Simulation summary

fluorite ZrO$_{2}$
functional: r2SCAN meta-GGA
compression modulus: 258 GPa
lab value: ZrO2 (cubic, Fm-3m): bulk modulus 239 GPa (film, nanostructure, nanocrystalline, 5-10 nm grains, stabilizer-free, derived from indentation, nanoindentation)

Cs$_{2}$LiBiCl$_{6}$ [Fm-3m]
functional: r2SCAN meta-GGA
compression modulus: 23 GPa

Rb2AsSnH [P21/m]
functional: r2SCAN meta-GGA
compression modulus: 19 GPa

Co2NiAgAl4 [Pmm2]
functional: r2SCAN meta-GGA
remark: doubtful
compression modulus: 154 GPa